DFT results

amorphous InGaZnO4 of low density (5.24 g/cm³), In atom (neighbours O at 2.07, 2.07, 2.13, 2.18 and 2.25 Å; nearest metal Ga at 2.92 Å; 4.97 Å from the defect) at an O vacancy (charge +1; the missing O was bonded to 1 In and 2 Zn; nearest metals Zn at 2.0 Å, In at 2.2 Å, Zn at 2.9 Å, Ga at 3.1 Å and Ga at 3.3 Å) / LAK on r2SCAN geometries (remark: a learned potential made the glass; it may ionize in a larger cell; this form is never the stable one in HSE06) / net s spin on the atom (in its PAW sphere) 0.007 electrons / net p spin on the atom (in its PAW sphere) 0.001 electrons / net d spin on the atom (in its PAW sphere) 0.000 electrons